Q: What does CAM-B3LYP give for rhombohedral GaCoB2O6 [R-3] (without spin polarization) (remark: doubtful: it includes the strain energy of another functional's geometry)?
A: The energy relative to the ferromagnetic start is -497.0 meV per Co atom.

Q: What does MS-B86bl give for beta-CoB4O7 ((001)-layered antiferromagnetic order) (remark: doubtful: it includes the strain energy of another functional's geometry)?
A: The energy relative to the ferromagnetic start is -3.64 meV per Co atom.

Task: estimate the vdW-DF2 result for CoZr4N5 [I4/m] (no spin) (remark: doubtful: it includes the strain energy of another functional's geometry).
Answer: energy relative to the ferromagnetic start 874.2 meV per Co atom